DFT results

Calculations on N4NbZr3 (Pmm2) with DFT (PBEsol) yield an electron-phonon resistivity at 300 K of 20.7 μΩ·cm.

With BEEF-vdW, we obtain for S5SeTaTi2 (P3m1) (remark: doubtful: it relaxed to a cell whose proportions differ from the given one's by over 8%) an electronic DOS in a window of about ±0.2 eV centered on the Fermi energy of 0.422 states/eV per atom.

Calculations on Au3Cu (I4/mmm) with DFT (PBEsol) yield an electronic DOS in a window of about ±0.2 eV centered on the Fermi energy of 0.275 states/eV per atom and a ⟨vF⟩ of 11.19 10⁵ m/s.

Calculations on Al5Rh (I4/mcm) with hybrid DFT (HSE06) yield a volume of 16.4 A^3/atom.